Computed values

the gas-phase protolysis GaF3 + PH3 → Ga(PH2)F2 + HF | ωB97M-V//ωB97X-D3(BJ) | enthalpy change of the reaction at 298 K: 9.5 kJ mol⁻¹ | reaction Gibbs energy Δ_rG at 100 °C and 1 bar: 6.1 kJ mol⁻¹ | reaction Gibbs energy Δ_rG at 200 °C and 1 bar: 5.1 kJ mol⁻¹ | reaction Gibbs energy Δ_rG at 300 °C and 1 bar: 4.0 kJ mol⁻¹ | reaction Gibbs energy Δ_rG at 400 °C and 1 bar: 2.7 kJ mol⁻¹